First-principles data

formula, lab value, method, remark, result
In0.375Ga0.625As0.875Sb0.125–Al0.1875Ga0.8125As0.5625Sb0.4375 heterointerface (substrate: InP(001)), -, HSE06 with spin–orbit coupling, -, conduction band offset of Al0.1875Ga0.8125As0.5625Sb0.4375 with respect to In0.375Ga0.625As0.875Sb0.125 0.535 eV; valence band offset of In0.375Ga0.625As0.875Sb0.125 with respect to Al0.1875Ga0.8125As0.5625Sb0.4375 -0.101 eV; theoretical Eg(In0.375Ga0.625As0.875Sb0.125) 0.502 eV; theoretical Eg(Al0.1875Ga0.8125As0.5625Sb0.4375) 0.935 eV
In0.375Ga0.625As0.375Sb0.625–AlGaSb (75% Al) heterointerface (substrate: GaSb(001)), -, HSE06 with spin–orbit coupling, -, conduction band offset of Al0.75Ga0.25Sb with respect to In0.375Ga0.625As0.375Sb0.625 0.899 eV; valence band offset of In0.375Ga0.625As0.375Sb0.625 with respect to Al0.75Ga0.25Sb 0.167 eV; theoretical Eg(In0.375Ga0.625As0.375Sb0.625) 0.284 eV; theoretical Eg(Al0.75Ga0.25Sb) 1.35 eV
SiGe (15.625% Ge)–Si heterointerface (substrate: Si(001)), -, HSE06 with spin–orbit coupling, -, conduction band offset of Si with respect to Si0.84375Ge0.15625 -0.0420 eV; valence band offset of Si0.84375Ge0.15625 with respect to Si 0.164 eV; theoretical Eg(Si0.84375Ge0.15625) 1.00 eV; theoretical Eg(Si) 1.12 eV
InGaSb (62.5% In)–In0.25Al0.75As0.25Sb0.75 heterointerface (substrate: In0.25Al0.75Sb(001)), -, HSE06 with spin–orbit coupling, -, conduction band offset of In0.25Al0.75As0.25Sb0.75 with respect to In0.625Ga0.375Sb 0.607 eV; valence band offset of In0.625Ga0.375Sb with respect to In0.25Al0.75As0.25Sb0.75 0.430 eV; theoretical Eg(In0.625Ga0.375Sb) 0.177 eV; theoretical Eg(In0.25Al0.75As0.25Sb0.75) 1.21 eV
Si0.0625Ge0.90625Sn0.03125–Si heterointerface (substrate: Si(001)), -, HSE06 with spin–orbit coupling, -, conduction band offset of Si with respect to Si0.0625Ge0.90625Sn0.03125 -0.342 eV; valence band offset of Si0.0625Ge0.90625Sn0.03125 with respect to Si 1.06 eV; theoretical Eg(Si0.0625Ge0.90625Sn0.03125) 0.403 eV; theoretical Eg(Si) 1.12 eV
ZnTe–GaSb heterointerface (substrate: GaSb(110)), "the interface of GaSb with ZnTe: conduction band offset 1.25 eV (in size, crystalline ZnTe on GaSb(110), photoemission)", HSE06 with spin–orbit coupling, this method failed a lab check: barrier for electrons, conduction band offset of GaSb with respect to ZnTe -0.578 eV
Zn0.0625Cd0.9375Se/Cd0.3125Mg0.6875Se on MgSe0.6875Te0.3125(001), -, HSE06 with spin–orbit coupling, -, conduction band offset of Cd0.3125Mg0.6875Se with respect to Zn0.0625Cd0.9375Se 0.762 eV; valence band offset of Zn0.0625Cd0.9375Se with respect to Cd0.3125Mg0.6875Se 0.445 eV; theoretical Eg(Zn0.0625Cd0.9375Se) 1.41 eV; theoretical Eg(Cd0.3125Mg0.6875Se) 2.62 eV
Ge–MgSe heterointerface (substrate: In0.3125Ga0.6875As(110)), -, HSE06 with spin–orbit coupling, this method failed a lab check: barrier for electrons, conduction band offset of MgSe with respect to Ge 0.733 eV
In0.125Ga0.875As0.1875Sb0.8125–In0.25Al0.375Ga0.375As0.25Sb0.75 heterointerface (substrate: GaSb(001)), -, HSE06 with spin–orbit coupling, -, conduction band offset of In0.25Al0.375Ga0.375As0.25Sb0.75 with respect to In0.125Ga0.875As0.1875Sb0.8125 0.263 eV; valence band offset of In0.125Ga0.875As0.1875Sb0.8125 with respect to In0.25Al0.375Ga0.375As0.25Sb0.75 0.193 eV; theoretical Eg(In0.125Ga0.875As0.1875Sb0.8125) 0.355 eV; theoretical Eg(In0.25Al0.375Ga0.375As0.25Sb0.75) 0.811 eV
BaHf0.25Ti0.75O3–Ba0.5Pb0.5Zr0.75Ge0.25O3 heterointerface (substrate: BaHf0.25Ti0.75O3(001)), -, a dielectric-dependent hybrid with spin–orbit coupling, this method failed a lab check: barrier for electrons, conduction band offset of Ba0.5Pb0.5Zr0.75Ge0.25O3 with respect to BaHf0.25Ti0.75O3 1.58 eV
GeSn (12.5% Sn)–Ge heterointerface (substrate: Ge0.9Sn0.1(110)), -, HSE06 with spin–orbit coupling, -, conduction band offset of Ge with respect to Ge0.875Sn0.125 0.0217 eV; valence band offset of Ge0.875Sn0.125 with respect to Ge 0.112 eV; theoretical Eg(Ge0.875Sn0.125) 0.295 eV; theoretical Eg(Ge) 0.429 eV
In0.875Al0.125As/In0.25Al0.75Sb on In0.875Al0.125As(001), -, HSE06 with spin–orbit coupling, -, conduction band offset of In0.25Al0.75Sb with respect to In0.875Al0.125As 1.12 eV; valence band offset of In0.875Al0.125As with respect to In0.25Al0.75Sb -0.538 eV; theoretical Eg(In0.875Al0.125As) 0.567 eV; theoretical Eg(In0.25Al0.75Sb) 1.14 eV